## Sb₂Se₃, substitutional I on the Se site (I_Se) (site 1 of 3) in a sheet, 8.33% I substitution
DFT-LDA results
remark: doubtful
total spin magnetic moment of the cell: 0.333 μB
maximum local spin moment: 0.086 μB

## trigonal HfSnS₂Se₂ [P3m1, trigonal], substitutional Fe on the Sn site (Fe_Sn), on 1 of 4 sublattice sites
rev-vdW-DF2 results
remark: doubtful
total spin magnetic moment of the cell: 1.988 μB

## P, Si substituting for P in a sheet, 1 in 32
DFT-LDA results
total spin magnetic moment of the cell: 1 μB
maximum local spin moment: 0.561 μB

## cubic Cs₂PtCl₆ [Fm3̄m, cubic], substitutional S on the Cl site (S_Cl), on 1 of 24 sublattice sites
GGA-PBE results
total spin magnetic moment of the cell: 1 μB
maximum local spin moment: 0.465 μB

## rhombohedral ordered CdSe₀.₂Te₀.₈ [R3m, rhombohedral], substitutional Sb on the Te site (Sb_Te) (site 4 of 4), 25% Sb substitution
GGA-PBEsol results
remark: doubtful
total spin magnetic moment of the cell: 0.175 μB
maximum local spin moment: 0.051 μB

## trigonal Mo₂S₂SeTe [P3m1, trigonal], neutral Mo vacancy (V_Mo) (next to 3 S and 3 Te), supercell of 24 atoms
rev-vdW-DF2 results
remark: doubtful: the moment doesn't fit the electron count, so bands are partly filled on this k-mesh
total spin magnetic moment of the cell: 0.750 μB
maximum local spin moment: 0.108 μB

## orthorhombic ordered Ge₀.₅Si₀.₅O₂ [Cmmm, orthorhombic], substitutional N on the O site (N_O) (next to 1 Ge and 2 Si), 12.5% N doping, +2% biaxial strain in the (001) plane ({001} in the parent tetragonal cell)
GGA-PBE results
total spin magnetic moment of the cell: 1 μB
maximum local spin moment: 0.578 μB

## cubic ordered Ge₂.₅Si₀.₅N₄ [F4̄3m, cubic], substitutional Al on the Ge site (Al_Ge) (4-fold site), on 1 of 10 sublattice sites
PBE+D3 results
remark: doubtful: the moment doesn't fit the electron count, so bands are partly filled on this k-mesh
total spin magnetic moment of the cell: 0.779 μB
maximum local spin moment: 0.091 μB

## chalcopyrite AgGaSe₂, substitutional Sb on the Se site (Sb_Se), 25% Sb substitution
HSE results
remark: doubtful
total spin magnetic moment of the cell: 0.998 μB

## cubic K₃BiO₃ [P2₁3, cubic], substitutional Cd on the Bi site (Cd_Bi), on 1 of 4 sublattice sites
GGA-PBEsol results
total spin magnetic moment of the cell: 1 μB
maximum local spin moment: 0.213 μB

## A-type Y2O3 [P-3m1], N substituting for O (6-fold site), 5.56% N
r²SCAN results
total spin magnetic moment of the cell: 1.001 μB
maximum local spin moment: 0.557 μB

## tetragonal ordered Li₀.₈Na₀.₂F [I4/mmm, tetragonal], substitutional Cd on the Li site (Cd_Li) (site 1 of 2), on 1 of 20 sublattice sites
GGA-PBEsol results
total spin magnetic moment of the cell: 1 μB
maximum local spin moment: 0.135 μB

## α-Li₃Sb, neutral Li antisite on the Sb site (Li_Sb), supercell of 24 atoms
WC results
remark: doubtful: the moment doesn't fit the electron count, so bands are partly filled on this k-mesh
total spin magnetic moment of the cell: 1.858 μB
maximum local spin moment: 0.082 μB

## tetragonal EuNi₂As₂ [I4/mmm, tetragonal], substitutional Cu on the Ni site (Cu_Ni), 25% Cu substitution
GGA-PBE results
total spin magnetic moment of the cell: 13.57 μB
maximum local spin moment: 6.486 μB

## trigonal InAl₂P₃ [P3m1, trigonal], substitutional Si on the Al site (Si_Al) (site 2 of 2), on 1 of 8 sublattice sites
DFT-LDA results
remark: doubtful: the moment doesn't fit the electron count, so bands are partly filled on this k-mesh
total spin magnetic moment of the cell: 0.524 μB
maximum local spin moment: 0.149 μB

## rutile-type SiO₂, substitutional Nb on the Si site (Nb_Si), on 1 of 8 sublattice sites
DFT-LDA results
total spin magnetic moment of the cell: 1 μB
maximum local spin moment: 0.736 μB

## trigonal HfZrS₃Se [P3m1, trigonal], substitutional As on the S site (As_S) (site 1 of 3), on 1 of 12 sublattice sites
GGA-PBE results
remark: doubtful
total spin magnetic moment of the cell: 0.000 μB
maximum local spin moment: 0.000 μB

## filled skutterudite LaFe₄Sb₁₂, substitutional Si on the Sb site (Si_Sb), 8.33% Si substitution
GGA-PBEsol results
total spin magnetic moment of the cell: 1.918 μB
maximum local spin moment: 0.673 μB

## cubic IrSi [P2₁3, cubic], substitutional Mn on the Ir site (Mn_Ir), on 1 of 16 sublattice sites
GGA-PBEsol results
remark: doubtful: the moment doesn't fit the electron count, so bands are partly filled on this k-mesh
total spin magnetic moment of the cell: 1.546 μB
maximum local spin moment: 1.188 μB

## rhombohedral InGaO₃ [R32, rhombohedral], substitutional Zn on the In site (Zn_In), 25% Zn substitution
BLYP results
total spin magnetic moment of the cell: 1 μB
maximum local spin moment: 0.149 μB

## orthorhombic GeSi₂N₄ [Imma, orthorhombic], substitutional In on the Ge site (In_Ge), on 1 of 4 sublattice sites
LAK results
remark: doubtful: the moment doesn't fit the electron count, so bands are partly filled on this k-mesh
total spin magnetic moment of the cell: 0.511 μB
maximum local spin moment: 0.078 μB

## rhombohedral B₂NP [R3m, rhombohedral], neutral B antisite on the P site (B_P), supercell of 52 atoms
mBJ results
remark: doubtful
total spin magnetic moment of the cell: 0.221 μB
maximum local spin moment: 0.049 μB

## LiCdPO4 [C2], Tl substituting for Cd, under +1.6% of biaxial strain in the (110) plane, 1 in 5
GGA-PBEsol results
total spin magnetic moment of the cell: 1 μB
maximum local spin moment: 0.328 μB

## orthorhombic BaCaTi₂O₆ [Amm2, orthorhombic], substitutional Cs on the Ba site (Cs_Ba), on 1 of 4 sublattice sites
r²SCAN results
remark: doubtful: the moment doesn't fit the electron count, so bands are partly filled on this k-mesh
total spin magnetic moment of the cell: 0.591 μB
maximum local spin moment: 0.040 μB